DFT results

[DFT (PBEsol)] tin disulfide, 2D form, double layer, interlayer rotation 180°, S at the Sn top site: calculated min. direct gap = 1.600 eV